{"formula": "anatase TiO₂", "sg": "I4₁/amd", "case": "nitrogen on the oxygen site, M_tot = 1 μ_B at q = +6, M_tot = 0 μ_B at q = +5, metastable state at q = +5", "xc": "DD-r2SCAN + one-dimensional multiphonon theory with HSE06 coupling", "remark": "it has rearranged away from the named sites; one charge is never the lowest (negative U); an unsure charge correction; the host also self-traps holes; from an extrapolated curve; such values missed their lab check badly, and real capture can be far faster", "hole trapping cross-section at 300 K, direct multiphonon mechanism, trap charge +5 before capture [cm²]": 8.1e-19}
{"formula": "2H-AlN", "case": "nitrogen self-interstitial, N↑ − N↓ equivalent to 1 μB at q = +2 and 2 μB at q = +1", "xc": "DD-r2SCAN + one-dimensional multiphonon theory with HSE06 coupling", "remark": "other routes probably dominate; depends on where the coupling is taken; such values missed their lab check badly, and real capture can be far faster", "hole trapping cross-section at 300 K, direct multiphonon mechanism, trap charge +1 before capture [cm²]": 8.2e-20}